Simulation summary

Compound & Case & Functional & ΔE_mix vs. isostructural 2D In2SeS and 2D Ga2SeS [meV/atom] \\
\hline
Ga5InSe3S3 & freestanding sheet & RPBE & 9.000 \\